Simulation summary

* TlCdMnBr5 (space group C2/c): r2SCAN+U+rVV10 mean Tl Bader volume 32.7 Å^3, mean Cd Bader volume 17.3 Å^3, mean Mn Bader volume 15.2 Å^3, mean Br Bader volume 38.0 Å^3
* MnFeAl4 intermetallic (space group P4/mmm, No. 123): DFT (r2SCAN) DOS at the Fermi level 0.21 per eV per atom
* Ti12PtAl3 (space group P4/mmm): DFT (r2SCAN) atomic volume 16 Å3/atom
* LiCaAlN2 (lithium calcium aluminum nitride) (space group P21/c, No. 14): DFT (r2SCAN) compression modulus 118 GPa